According to GGA-PBEsol, AgAlS2 (space group P3m1) (+0.75% biaxial strain in the (11-20) plane) has an ε_zz (z normal to the (11-20) plane) of -0.585 %.
At the r²SCAN level, hexagonal AgKF2 (space group #194) ((11-20) biaxial strain, ε = +1.5%) shows an ε_zz (z normal to the (11-20) plane) of -2.010 %.
According to r²SCAN, Pt7Ni2 (space group P-31m) (+2.4% biaxial strain in the (11-20) plane) has an ε_zz (z normal to the (11-20) plane) of -2.156 %.
At the r²SCAN level, trigonal Sn2CuNiCo (space group #156) ((11-20) biaxial strain, ε = -1%) shows an ε_zz (z normal to the (11-20) plane) of 0.831 %.
According to r²SCAN, rhombohedral Zn3Cd2Se3Te2 (space group #160) ((11-20) biaxial strain, ε = -1%) has an ε_zz (z normal to the (11-20) plane) of 0.881 %.
At the r²SCAN level, BaZnBO3F (space group P-6) (+1% biaxial strain in the (11-20) plane) shows an ε_zz (z normal to the (11-20) plane) of -0.881 %.
At the r²SCAN level, hexagonal WC (space group P-6m2) (-1.5% biaxial strain in the (11-20) plane) shows an ε_zz (z normal to the (11-20) plane) of 0.922 %.
According to r²SCAN, KInO2 (space group P63/mmc) (-1% biaxial strain in the (11-20) plane) has an ε_zz (z normal to the (11-20) plane) of 0.664 %.
At the GGA-PBEsol level, Ga3AlAs2Sb2 (space group P3m1) (-2% biaxial strain in the (11-20) plane) shows an ε_zz (z normal to the (11-20) plane) of 1.478 %.
According to r²SCAN, wurtzite AlN ((11-20) biaxial strain, ε = -0.8%) has an ε_zz (z normal to the (11-20) plane) of 0.501 %.
At the r²SCAN level, 2H-CuAlO2 (space group P63/mmc) (-2.4% biaxial strain in the (11-20) plane) shows an ε_zz (z normal to the (11-20) plane) of 1.462 %.
According to r²SCAN, NiAs-type TiSe ((11-20) biaxial strain, ε = +1%) has an ε_zz (z normal to the (11-20) plane) of -0.950 %.
According to r²SCAN, trigonal CuNiSb2 (space group #164) ((11-20) biaxial strain, ε = -1%) has an ε_zz (z normal to the (11-20) plane) of 0.892 %.
At the r²SCAN level, wurtzite GaP (space group #186) ((11-20) biaxial strain, ε = -2.25%) shows an ε_zz (z normal to the (11-20) plane) of 1.344 %.
At the r²SCAN level, Ge2Sn4Se5Te (space group P3m1) (-0.5% biaxial strain in the (11-20) plane) shows an ε_zz (z normal to the (11-20) plane) of 0.272 %.
According to r²SCAN, trigonal RhLiRbCsBr6 (space group #156) ((11-20) biaxial strain, ε = +1.5%) has an ε_zz (z normal to the (11-20) plane) of -0.542 %.
According to r²SCAN, rhombohedral AlGa2BP4 (space group #160) ((11-20) biaxial strain, ε = -2.25%) has an ε_zz (z normal to the (11-20) plane) of 1.460 %.
According to r²SCAN, rhombohedral Bi4Ga4CdTe (space group #160) ((11-20) biaxial strain, ε = +1.5%) has an ε_zz (z normal to the (11-20) plane) of -0.989 %.
At the r²SCAN level, trigonal AlGa2N2P (space group #156) ((11-20) biaxial strain, ε = +2%) shows an ε_zz (z normal to the (11-20) plane) of -1.125 %.
According to r²SCAN, trigonal Cd2Mg2SSe3 (space group #156) ((11-20) biaxial strain, ε = +1%) has an ε_zz (z normal to the (11-20) plane) of -1.037 %.
According to r²SCAN, FeB (space group P-6m2) (+1.5% biaxial strain in the (11-20) plane) has an ε_zz (z normal to the (11-20) plane) of -1.063 %.
According to r²SCAN, RbY2InS4 (space group P-6m2) (+2% biaxial strain in the (11-20) plane) has an ε_zz (z normal to the (11-20) plane) of -1.159 %.
At the r²SCAN level, 4H-SiC ((11-20) biaxial strain, ε = -1.5%) shows an ε_zz (z normal to the (11-20) plane) of 0.503 %.
According to r²SCAN, rhombohedral ZnHg3Se4 (space group #160) ((11-20) biaxial strain, ε = -1%) has an ε_zz (z normal to the (11-20) plane) of 1.069 %.
At the HSE level, trigonal ThNa2As2 (space group #164) ((11-20) biaxial strain, ε = +2.4%) shows an ε_zz (z normal to the (11-20) plane) of -1.212 %.
According to r²SCAN, hexagonal Ga3Ba2Si (space group #191) ((11-20) biaxial strain, ε = -1%) has an ε_zz (z normal to the (11-20) plane) of 0.387 %.
At the HSE level, hexagonal Zn2BeSTe2 (space group #186) ((11-20) biaxial strain, ε = -1.5%) shows an ε_zz (z normal to the (11-20) plane) of 1.116 %.
According to r²SCAN, hexagonal AcCsSe2 (space group #194) ((11-20) biaxial strain, ε = +1.6%) has an ε_zz (z normal to the (11-20) plane) of -1.037 %.
At the r²SCAN level, Ti2CuAg3 (space group P-6m2) (-1.5% biaxial strain in the (11-20) plane) shows an ε_zz (z normal to the (11-20) plane) of 1.210 %.
At the r²SCAN level, NiAs-type SnIr (space group #194) ((11-20) biaxial strain, ε = +1.5%) shows an ε_zz (z normal to the (11-20) plane) of -2.015 %.
According to GGA-PBEsol, InAl3N2As2 (space group P3m1) (+1% biaxial strain in the (11-20) plane) has an ε_zz (z normal to the (11-20) plane) of -0.952 %.
According to r²SCAN, delta-Al3Pd2 ((11-20) biaxial strain, ε = +1%) has an ε_zz (z normal to the (11-20) plane) of -0.799 %.